Compound & Space group & System & Theory & Remark & Result \\
\hline
a-InGaZnO4 at a low density of 5.24 g/cm³ & - & H atom (neighbours Ga at 1.64 Å (which has 3 O), Ga at 1.84 Å (3 O); nearest O at 2.67 and 2.81 Å) at an O vacancy holding one H (charge -1; as H on metal; the missing O was bonded to 2 Ga and 1 Zn; nearest metals Ga at 1.8 Å, Ga at 1.9 Å, Zn at 2.4 Å, Zn at 3.1 Å and Zn at 3.3 Å) & LAK on r2SCAN geometries & such values missed their lab check, which had only other elements; a learned potential made the glass; metals trap two of the electrons, and in HSE06 such forms are almost never as stable as charge +1 & ²H quadrupolar coupling constant (C_Q) 0.064 MHz; asymmetry ηQ of the quadrupole coupling tensor 0.37 \\
MeNH2 adsorbed on Si(100)-(2×1), with one OH and one H on each dimer, and every OH on the same side of the row & - & adsorbed as the whole molecule, 0.85 per square nanometre & ωB97M-V//r2SCAN+rVV10 & not checked against measurements & adsorption energy E_ads (negative = exothermic) -0.72 eV \\
copper (Cu) & Fm-3m & complex of an interstitial B atom and a substitutional S_Cu defect, 108-site cell, 1.83 Å separation, no common host neighbours, B with 4 Cu neighbours & DFT (r2SCAN) & - & displacement of S from the ideal lattice site 0.74 Å \\
bare, unpassivated (001) surface of the C54 polymorph of TiSi2 & - & surface Ti atom (bonded to 8 Si, and to S of the adsorbate; level with the adsorbate-free surface's top heavy atom) beside intact adsorbed BuSH, coverage 0.64 × 10¹⁴ cm⁻² & r2SCAN on r2SCAN+rVV10 geometries & the thin slab distorts; the surface is metastable, as it has a lower form & Bader charge on Ti in the ground state 1.27 e; QTAIM charge of Ti in the presence of the core hole, including the hole's charge 0.87 e \\